{"formula": "bare Al(111)", "case": "surface Al atom (bonded to 9 Al, and to W of the adsorbate; 0.1 Å below the adsorbate-free surface's top heavy atom) beside intact adsorbed WCl5, coverage 0.91 per nm²", "xc": "r2SCAN+rVV10", "remark": "may be in another magnetic state", "shortest Al–Al bond length [angstrom]": 2.71, "longest Al–Al bond length [angstrom]": 3.01, "Al(surface)-W(adsorbate) bond distance [angstrom]": 2.59}